Crystal; Space group; Theory; Mean distance from the In site to its 4 nearest neighbours [Å]
ordered Na3InAs1.5P0.5; Cm; r²SCAN; 2.690
Ag1 Hg2 In1 S1 Se3; Cm; r²SCAN; 2.580
InB3N4; Pm; r²SCAN; 2.131
ordered Ga0.25In0.75As0.5P0.25Sb0.25; Cm; r²SCAN; 2.664
AlIn3P3As; Pm; r²SCAN; 2.567
As1 In3 P1 Sb1; Cm; r²SCAN; 2.682
In2SSe2; Cm; r²SCAN; 2.567
ordered AgInTe0.5S1.5; C2; r²SCAN; 2.566
InAl2N3; Cc; r²SCAN; 2.147
SrIn2O4; C2; r²SCAN; 2.121
ordered LiInSe1.5Te0.5; C2; r²SCAN; 2.652